DFT results

the reaction Ir(MeCp)(chd)* → Ir(MeCp)* + chd* on Ir(211) precovered with 1.6 (MeCp) per nm², 1.82 nm² cell, chd: 1,3-cyclohexadiene; RPBE//rev-vdW-DF2; apparent activation energy relative to the gas-phase reactant 2.14 eV
the aqueous cleavage of the Ge-Ge bond of Ge(OGeH3)2(GeH3)-GeH3 (a cluster model of germanium under its native oxide) by F⁻, 3 further explicit waters, etchant at 1 mol/L, direct path with no adduct; ωB97M-V/SMD//B3LYP-D4 (remark: this method missed its lab check; no saddle was found, so a constrained structure stands in for it); Gibbs free energy of the first transition state (Ge-F bond formation and Ge-Ge bond cleavage) relative to the separated reactants at 25 °C 107.0 kJ/mol
amorphous In-Ga-Zn oxide (In:Ga:Zn = 3:2:1), In atom (bonded to 5 O; 3.88 Å from the defect) at interstitial H (charge -1; as H on metal; nearest metals Zn at 1.8 Å, In at 1.9 Å, Ga at 2.6 Å, Ga at 3.0 Å and In at 3.0 Å); r2SCAN (remark: such values missed their lab check, which had only other elements; a learned potential made the glass; usually not the lowest form at this charge); ¹¹⁵In quadrupolar coupling constant C_Q -131 MHz; quadrupole asymmetry parameter η 0.59
Ge(100)-p(2×2) with tilted dimers and no adsorbates, reaction SiH3(NiPr2) → SiH3* + NiPr2* (dissociative adsorption), 1.28 nm² supercell; RPBE//r2SCAN+rVV10 (remark: r2SCAN+rVV10 missed its lab check on barriers); E_a from the adsorbed state 1.22 eV; relative energy of the transition state (zero = separated reactants) 1.45 eV; E_a,rev 1.05 eV; overall kinetic barrier (largest cumulative energy climb between any state and a later one) 1.45 eV